Simulation summary

According to r2SCAN+rVV10, (NH4)2CuCl4·2H2O [P42/mnm, No. 136] has a magnetisation μ0M of 0.054 T.

At the r²SCAN level, MoFe2Ni [P4/mmm, No. 123] shows a magnetisation μ0M of 0.53 T and an electron spin polarisation at εF of -20 %.

At the r²SCAN level, Mg3NbFe8 [R3m] shows a magnetisation μ0M of 1.20 T and an electron spin polarisation at εF of -31 %.

According to r²SCAN, Ni2Pt [Pm] has a magnetisation μ0M of 0.63 T and an electron spin polarisation at εF of -74 %.

At the r²SCAN level, Ni5Ge [Cmmm, No. 65] shows a magnetisation μ0M of 0.38 T and an electron spin polarisation at εF of -55 %.

According to r2SCAN+rVV10, C23H24Cl2CoN5O2P [P1, No. 1] has a magnetisation μ0M of 0.059 T.

At the r²SCAN level, Fe4Co3Ir [P4/mmm, No. 123] shows a magnetisation μ0M of 2.28 T and an electron spin polarisation at εF of -43 %.

At the r2SCAN+U level, WSi2O6 [C2/c, No. 15] shows a magnetisation μ0M of 0.21 T.

According to r²SCAN, Y3Mg2Pd2 [Cmmm, No. 65] has a magnetisation μ0M of 0.023 T and an electron spin polarisation at εF of -2 %.

At the r²SCAN level, TiBe3 [R-3m, No. 166] shows a magnetisation μ0M of 0.27 T and an electron spin polarisation at εF of 19 %.

According to r²SCAN, Ti5TaSn2 [P-4m2, No. 115] has a magnetisation μ0M of 0.38 T and an electron spin polarisation at εF of 28 %.

At the r2SCAN+rVV10 level, C14H15ClCuN2O7 [P-1, No. 2] shows a magnetisation μ0M of 0.031 T.